Simulation summary

Within LDA, RhCo5 [C2/m] is found to have a theoretical band gap of 0.0 eV. K3Ba6SbAs2O3 [C2/m] was studied in M06-SX, where its theoretical band gap equals 1.0 eV. CaIn [Pm-3m] (cell parameters taken from CaLi) was studied in v2-sregTM, where its theoretical band gap equals 0.0 eV. C3H6N2S [P21/c] was studied in HISS (remark: doubtful: the cells may differ in a second way, such as a distortion that only some of them made, so their differences needn't come from the stated change), where its theoretical band gap equals 5.5 eV.